First-principles data

[PBEsol] PtPdZnGa [P4mm]: ΔE_f = -0.6 eV per atom
[r2SCAN] orthorhombic Mn-Sn-Pb compound MnSnPb [Ima2] (remark: doubtful: it includes the strain energy of another functional's geometry): ΔE_f = 0.1 eV per atom
[PET-OMat-S (machine-learned potential)] tetragonal Ru-Al compound RuAl5 [P4/mmm]: ΔE_f = -0.2 eV per atom
[PBEsol] tetragonal ordered Hf0.5Zr0.5CoCuZn [P-4m2]: ΔE_f = -0.2 eV per atom
[r2SCAN] orthorhombic tantalum palladium platinum germanide (Ta2PdPtGe2) [Pmc21] (remark: doubtful: it includes the strain energy of another functional's geometry): ΔE_f = -0.4 eV per atom
[r2SCAN+rVV10] Li4H16As3PC4O12 [P1] (remark: doubtful: it includes the strain energy of another functional's geometry): ΔE_f = -1.1 eV per atom
[r2SCAN] monoclinic CuSnSiP3 [Cm]: ΔE_f = -0.1 eV per atom
[optPBE-vdW] orthorhombic cadmium mercury telluride (CdHg2Te3) [F222] (remark: doubtful: it includes the strain energy of another functional's geometry): ΔE_f = 0.0 eV per atom
[r2SCAN+rVV10] cubic strontium platinum germanide (SrPtGe) [P213]: ΔE_f = -1.0 eV per atom
[r2SCAN] Nb2TaC2 [C2/c]: ΔE_f = -0.7 eV per atom
[HSE06] trigonal Pb3Hg5S7Se [P3m1] (remark: doubtful: it includes the strain energy of another functional's geometry): ΔE_f = -0.3 eV per atom
[SevenNet-l3i5 (machine-learned potential)] MoVPt2Te8 [P2] (remark: doubtful: it includes the strain energy of another functional's geometry): ΔE_f = -0.3 eV per atom
[r2SCAN] MgHg2SSe2 [P3m1] (remark: doubtful): ΔE_f = -0.5 eV per atom
[PET-OMat-S (machine-learned potential)] Y2Nb3FeGe4 [C222]: ΔE_f = -0.5 eV per atom
[r2SCAN] tetragonal lanthanum cobalt germanide (LaCoGe3) [I4mm]: ΔE_f = -0.6 eV per atom
[BEEF-vdW] CuIn4ScO8 [F-43m] (remark: doubtful: it includes the strain energy of another functional's geometry): ΔE_f = -1.7 eV per atom
[MACE-MPA-0 (machine-learned potential)] tetragonal Mo-Co-Pt compound MoCoPt6 [P4/mmm] (remark: not the ground state): ΔE_f = -0.1 eV per atom
[PBEsol] monoclinic manganese tantalum selenide (MnTa2Se4) [C2/m]: ΔE_f = -0.7 eV per atom
[r2SCAN] monoclinic calcium iron bismuth oxide (Ca2FeBiO6) [C2/m] (remark: not the ground state): ΔE_f = -2.1 eV per atom
[LAK] rhombohedral barium bismuth aluminum oxide (BaBi2Al2O7) [R32] (remark: doubtful: it includes the strain energy of another functional's geometry): ΔE_f = -2.5 eV per atom
[PBEsol] orthorhombic barium bismuth copper sulfide (BaBiCuS3) [Cmcm]: ΔE_f = -1.0 eV per atom
[PET-OMAD-S (machine-learned potential)] hexagonal platinum zinc gallium silicide (Pt2Zn4GaSi) [P-6m2]: ΔE_f = -0.4 eV per atom
[HSE06] Pt3Pd4 [R3]: ΔE_f = 0.0 eV per atom
[PBEsol] monoclinic palladium nickel germanide (Pd5NiGe4) [Pm]: ΔE_f = -0.4 eV per atom